Simulation summary

Calculations on bismuth nickel manganese oxide (Bi2NiMnO6) (C2/c) with r2SCAN+U yield an average Bi Bader charge of 1.96 e, an average Ni Bader charge of 1.36 e, an average Mn Bader charge of 1.99 e and an average O Bader charge of -1.21 e.